Calculated properties

RbTl2PaTe4 (P2/m, #10) / HSE06 hybrid DFT / calculated band gap 0.9 eV
ZrNbCo (Fmmm, #69) / r2SCAN meta-GGA / quadrupole coupling size (Nb) 35.6 MHz / highest NQR line (Nb) 5.94 MHz / field gradient Vzz (Co) 1.61 ×10²¹ V/m² / field gradient's asymmetry (Co) 0.49 / quadrupole coupling size (Co) 16.4 MHz / highest NQR line (Co) 3.42 MHz
Ba2CaPd4In3 (P-4m2, #115) / r2SCAN meta-GGA / density 7.02 g/cm³
Li3SmS3 (R-3, #148) / r2SCAN shifted to the HSE06 gap / refractive index at 589 nm (across c) 2.21 / refractive index at 589 nm (along c) 2.25
Ca4Rh9Ga5 (R-3m, #166) / r2SCAN meta-GGA / volume 17 Å³ per atom
Mg3Ag2Zn (P4/mmm, #123) / r2SCAN meta-GGA / field gradient Vzz (Ag) -0.03 ×10²¹ V/m² / field gradient Vzz (Zn) -0.65 ×10²¹ V/m² / field gradient's asymmetry (Zn) 0.00 / quadrupole coupling size (Zn) 1.93 MHz / highest NQR line (Zn) 0.578 MHz
YbFe6Ga6 (Immm, #71) / r2SCAN meta-GGA / electrons per atom (filled shells, Yb 5d) 2.5 / band centre from the Fermi level (filled shells, Yb 5d) -3.55 eV / electrons per atom (filled shells, Yb 4f) 13.6 / band centre from the Fermi level (filled shells, Yb 4f) -0.36 eV / electrons per atom (filled shells, Fe 3d) 6.8 / band centre from the Fermi level (filled shells, Fe 3d) -2.39 eV
RaPdTeO6 (P312, #149) / r2SCAN meta-GGA / electrons per atom (filled shells, Pd 4d) 7.9 / band centre from the valence band top (filled shells, Pd 4d) -3.42 eV / electrons per atom (filled shells, Te 5s) 0.7 / band centre from the valence band top (filled shells, Te 5s) -9.41 eV / electrons per atom (filled shells, Te 5p) 1.2 / band centre from the valence band top (filled shells, Te 5p) -5.31 eV
Nb2GaN (P63/mmc, #194) / r2SCAN meta-GGA / field gradient Vzz (Nb) 4.22 ×10²¹ V/m² / field gradient's asymmetry (Nb) 0.00 / quadrupole coupling size (Nb) 32.7 MHz / highest NQR line (Nb) 5.45 MHz / field gradient Vzz (Ga) -14.0 ×10²¹ V/m² / field gradient's asymmetry (Ga) 0.00
RbPbAuS2 (Cmme) / r2SCAN+rVV10 shifted to the HSE06 gap / refractive index at 589 nm (along a) 2.88 / refractive index at 589 nm (along b) 2.76 / refractive index at 589 nm (along c) 2.72
C13H15F3N2OS (P21) / r2SCAN+rVV10 / electron mass (along b) 16 m_e / electron mass (at 17° from the normal to the ab plane) 32 m_e
WPdAu (P4/nmm) / r2SCAN meta-GGA / states at the Fermi level 0.42 per eV per atom
Ca2MgAgN (P4/mmm, #123) / r2SCAN meta-GGA / formation energy -0.6 eV per atom
Rb3IF8 (P63mc, #186) / r2SCAN meta-GGA / energy above hull 0.0 meV/atom / cohesive energy 3.26 eV/atom / density 4.09 g/cm³ / formation energy with spin-orbit coupling -2.370 eV/atom
Li4AgGaAl2 (P-4m2, #115) / r2SCAN meta-GGA / permittivity at 633 nm (ε1) 2.5 / permittivity at 633 nm (ε2) 7.1
Ti6AsN4 (Cmcm, #63) / r2SCAN meta-GGA / nearest neighbours (Ti–N) 2.00 Å / nearest neighbours (Ti–As) 2.50 Å